{"compound": "ZnBe3Te4", "space_group": "I-42m", "system": "put: donor, on: cation, density: saturated, kelvin: 300, level: hse06-edges", "method": "py-sc-fermi, on r2SCAN's energies with HSE06's band edges", "log10 of the free electrons per cm³ at 300 K": 7.8, "log10 of the dissolved donor atoms per cm³": 18.4, "Fermi level at 300 K, below the conduction-band bottom [eV]": 0.67}
{"compound": "CaGeO3", "space_group": "Cmcm", "system": "put: Y, on: Ca, density: saturated, kelvin: 300, level: hse06-edges", "method": "py-sc-fermi, on r2SCAN's energies with HSE06's band edges", "remark": "or less", "log10 of the free electrons per cm³ at 300 K": 11.5}
{"compound": "MgSn2O5", "space_group": "Cmcm", "method": "py-sc-fermi, on r2SCAN's energies with HSE06's band edges", "log10 of the free electrons per cm³ at 300 K": 15.2, "Fermi level at 300 K, below the conduction-band bottom [eV]": 0.21, "log10 of the dissolved donor atoms per cm³": 20.0}